Simulation summary

1. Pd7SnSb2As2 [I4/mmm]: DFT-r2SCAN real permittivity ε′ at 633 nm -14, imaginary part of the dielectric constant at a wavelength of 633 nm 24